{"compound": "PbFe2TiO6", "space_group": "R3", "system": "+1% biaxial strain in the (0001) plane", "method": "DFT-PBEsol", "cell volume per atom [Å^3/atom]": 11}
{"compound": "MgSnGe2N4", "space_group": "Cm", "method": "DFT (LDA)", "remark": "doubtful: it includes the strain energy of another functional's geometry", "E_form [eV atom⁻¹]": -0.4}
{"compound": "Be2ZnCd3Te6", "space_group": "P1", "method": "DFT-PBEsol", "cell volume per atom [Å^3/atom]": 29}
{"compound": "WMoS4", "system": "two-dimensional structure, in-plane strain: +2.25%, biaxial", "method": "GFN1-xTB (tight binding)", "computed band gap [eV]": 1.2}
{"compound": "SnGeSi4N8", "space_group": "Pm", "method": "DFT-PBE", "unit cell dimension a [Å]": 7.886, "length of lattice vector b [Å]": 3.037, "cell parameter along the c axis [Å]": 7.964, "calculated density [g/cm^3]": 4.149, "mean nearest-neighbour distance [Å]": 1.772, "lattice angle β of the conventional cell [degrees]": 119.3}
{"compound": "Cd4HfSnO8", "space_group": "P2/m", "method": "DFT-PBE", "cell volume per atom [Å^3/atom]": 13}
{"compound": "Ca3Zn6As3BiP2", "space_group": "P31m", "system": "uniaxially strained by +0.8% along [11-20]", "method": "DFT-PBE", "⟨ε_⊥⟩ [%]": -0.185}
{"compound": "Re3Fe3Ni2", "space_group": "Amm2", "system": "constrained to the Re3Fe3Pt2 lattice", "method": "DFT-PBE", "net magnetic moment μ [μ_B/atom]": 0.8}